crystal  symmetry  theory  result
calcium tin oxide CaSnO3  P4/mbm  HSE06 hybrid DFT  onset of strong absorption (10 per μm) 5.441 eV; reflectance at 589 nm 9.091 %; refractive index at 589 nm 1.863; extinction coefficient at 589 nm 0.000; refractive index at 193 nm 2.148; extinction coefficient at 193 nm 0.269
Co4CO  Fdd2  GGA-PBEsol  density 7.515 g/cm³; mean distance to the nearest neighbour 1.828 Å; lattice constant a 8.305 Å; lattice constant b 8.422 Å; lattice constant c 6.665 Å; mean distance from the O site to its 6 nearest neighbours 2.172 Å